1. C2H6(ads) → 2 CH3(ads) on Rh(100): rev-vdW-DF2 length of the breaking C-C bond at the TS 1.90 Å, abs(ν_imag) at the TS, rigid slab 593 1/cm, q_Bader(ads) at the TS -0.04 e, zero-point energy correction to the forward activation energy -0.17 eV
2. elementary step CHCHCCC* → CHCHC* + C2* over Al/Cu-terminated η2-CuAl(001) with lattice axes ordered b < c < a: rev-vdW-DF2 (remark: the surface itself rearranges) length of the breaking C-C bond at the TS 1.95 Å, abs(ν_imag) at the TS, rigid slab 450 1/cm, q_Bader(ads) at the TS -3.79 e, zero-point energy correction to the forward activation energy -0.08 eV